Calculated properties

Within r2SCAN, Ti$_3$Ag$_3$Au (Amm2) (remark: doubtful: it includes the strain energy of another functional's geometry) is found to have an energy difference ΔE with respect to the Cmcm arrangement having 56% dissimilar-atom pairs of -0.241 meV per atom.